DFT results

r2SCAN+rVV10 run on hydroxylated monoclinic ZrO2(-111), with 4.5 bridging OH per nm², surface Zr atom (bonded to 6 O, and to Cl of the adsorbate; 1.5 Å below the adsorbate-free surface's top heavy atom) beside reacted SiH2Cl2 (split into SiH2 (on O) and 2 × Cl (on Zr)), coverage 0.75 per nm² (remark: other products may be lower) finished: minimum Zr–O bond length = 2.00 Å, longest Zr–O bond = 2.57 Å, interatomic distance of the Zr-Cl bond (substrate to adsorbate) = 2.52 Å